Calculated properties

Crystal & Space group & Method & Result \\
\hline
HgGeSe & P3m1, trigonal & r2SCAN+rVV10 & electron density of states mass 0.69 m_e; effective density of conduction states at 300 K 1.4e+19 per cm³; distance to the next conduction band 1.55 eV; hole mass 0.29 m_e; hole density of states mass 1.3 m_e; effective density of valence states at 300 K 3.8e+19 per cm³ \\
C15H12Cl2N2O3 & Cc, monoclinic & r2SCAN+rVV10 & electron density of states mass 3.7 m_e; effective density of conduction states at 300 K 1.8e+20 per cm³; distance to the next conduction band 0.00 eV; hole mass 17 m_e; hole density of states mass 15 m_e; effective density of valence states at 300 K 1.4e+21 per cm³ \\
RbTlSrCl6 & P-31c, trigonal & r2SCAN+rVV10 & electron density of states mass 1.6 m_e; effective density of conduction states at 300 K 5.1e+19 per cm³; distance to the next conduction band 0.00 eV; hole mass 17 m_e; hole density of states mass 21 m_e; effective density of valence states at 300 K 2.3e+21 per cm³ \\
Na2MgInF7 & Pnma, orthorhombic & r2SCAN & electron density of states mass 0.62 m_e; effective density of conduction states at 300 K 1.2e+19 per cm³; distance to the next conduction band 0.99 eV; hole mass 14 m_e; hole density of states mass 17 m_e; effective density of valence states at 300 K 1.7e+21 per cm³ \\
Hf3O3N2 & Cmc21, orthorhombic & r2SCAN & electron density of states mass 2.9 m_e; effective density of conduction states at 300 K 1.2e+20 per cm³; distance to the next conduction band 0.00 eV; hole mass 2.5 m_e; hole density of states mass 5.7 m_e; effective density of valence states at 300 K 3.4e+20 per cm³ \\
Ba3CrZr2O9 & C2/m, monoclinic & r2SCAN+U & electron density of states mass 2.6 m_e; effective density of conduction states at 300 K 1e+20 per cm³; distance to the next conduction band of its spin 1.43 eV; hole mass 5.5 m_e; hole density of states mass 5.0 m_e; effective density of valence states at 300 K 2.8e+20 per cm³ \\
Fr3EuF6 & R-3m, rhombohedral & r2SCAN & electron density of states mass 17 m_e; effective density of conduction states at 300 K 1.7e+21 per cm³; distance to the next conduction band of its spin 3.19 eV; distance to the conduction bottom of the other spin 3.27 eV; hole density of states mass 26 m_e; effective density of valence states at 300 K 3.3e+21 per cm³ \\
Cs2TiNb6O18 & P-3m1, trigonal & r2SCAN & electron density of states mass 3.0 m_e; effective density of conduction states at 300 K 1.3e+20 per cm³; distance to the next conduction band 0.03 eV; hole mass 5.7 m_e; hole density of states mass 9.1 m_e; effective density of valence states at 300 K 6.9e+20 per cm³ \\